First-principles data

tetragonal Zr₄TiCu (space group P4/mmm)
functional: PET-OMat-S (machine-learned potential)
isotropic shear modulus μ (Hill approximation): 36.13 GPa
Young's modulus (Voigt–Reuss–Hill average): 96.12 GPa
elastic tensor component C11: 137.4 GPa
elastic tensor component C12: 61.25 GPa
elastic tensor component C13: 81.35 GPa
elastic tensor component C33: 127.8 GPa

monoclinic AgSr₂Br₅ (space group C2/c)
functional: DFT (r2SCAN)
electron band mass: 0.35 m₀

BiSb3Nb4O16 (space group P1)
functional: DFT (r2SCAN)
enthalpy of formation: -2.27 eV per atom

tetragonal HfNbRuZn (space group I4/mmm), +1.12% shear, axes [001] and [110]
functional: DFT (PBEsol)
lowest optical-branch frequency at the BZ center (negative for an imaginary mode): 95.57 1/cm

rhombohedral In₂PAs (space group R3m), (0001)-plane biaxial strain: +1%
functional: DFT (PBEsol)
remark: without LO-TO splitting
ω_max(Γ): 315 1/cm

trigonal CdZrSeO₆ (space group P312)
functional: B1WC
atomic volume: 12.2 A^3/atom

tetragonal Rb₂Cd₂H₄ClF (space group I4/mmm)
functional: DFT (LDA)
calculated electronic band gap: 0.00 eV

CaF2-type platinum dialuminide
functional: SevenNet-l3i5 (machine-learned potential)
remark: without LO-TO splitting
ω_max(Γ): 237 1/cm

Ge3Si11 (space group I-4m2)
functional: DFT (PBEsol)
harmonic average of the effective mass of holes over crystal directions: 0.196 m₀
isotropic shear modulus μ (Hill approximation): 59.58 GPa
Young's modulus (Voigt–Reuss–Hill average): 145.9 GPa
elastic tensor component C11: 176.0 GPa
elastic tensor component C12: 31.60 GPa

tetragonal lutetium arsenate (space group P4/nbm)
functional: DFT (r2SCAN)
calculated electronic band gap: 3.92 eV

Zn5SeS3Te (space group Cm)
functional: DFT (PBEsol)
remark: doubtful
⟨ε_∞⟩: 7.048
static refractive index n(0) averaged over directions: 2.655

cubic TaCo₂In (space group Fm-3m)
functional: DFT (PBEsol)
atomic volume: 14.0 A^3/atom

Ni2GeO4 (space group Fd-3m), -1% biaxial strain in the (001) plane
functional: hybrid DFT (HSE06)
atomic volume: 9.8 A^3/atom

tetragonal manganese aluminum (space group P4/mmm), under 10 GPa pressure
functional: hybrid DFT (HSE06)
calculated electronic band gap: 0.00 eV

Pd4InGaAl4 (space group C2/m), at 9 GPa
functional: MACE-MPA-0 (machine-learned potential)
atomic volume: 16.0 A^3/atom

Li5TaO5 (space group C2/m)
functional: CAM-B3LYP
calculated electronic band gap: 8.63 eV

Al2Ga2AsSb3 (space group Pmm2)
functional: DFT (LDA)
largest normal-mode wavenumber at the simulation cell's Brillouin-zone center: 342.3 1/cm

monoclinic MgZn₂CdTe₄ (space group Pm)
functional: DFT (r2SCAN)
electron band mass: 0.12 m₀

cubic FeRhCoSi (space group F-43m)
functional: MACE-MPA-0 (machine-learned potential)
enthalpy of formation: -0.37 eV per atom

orthorhombic In₃AlAs₂P₂ (space group Fmm2)
functional: DFT (PBEsol)
bulk elastic modulus: 65 GPa

cubic Sc₃PtO (space group Pm-3m)
functional: DFT (PBEsol)
bulk elastic modulus: 140 GPa

CsCl-type cobalt monosilicide
functional: DFT (LDA)
DOS within ~0.2 eV of E_F: 1.022 states/eV per atom
avg. Fermi velocity v_F: 2.547 10⁵ m/s
degree of spin polarisation around E_F: -23.22 %
maximum local spin moment: 0.169 μB

monoclinic SrMgPO₄F (space group C2/c)
functional: DFT (PBEsol)
remark: doubtful
harmonic average of the effective mass of holes over crystal directions: 2.667 m₀

tetragonal LaRu₂SiAs (space group I4mm), +1% (001) biaxial strain, out-of-plane dimension fixed
functional: DFT (PBEsol)
lowest optical-branch frequency at the BZ center (negative for an imaginary mode): 112.4 1/cm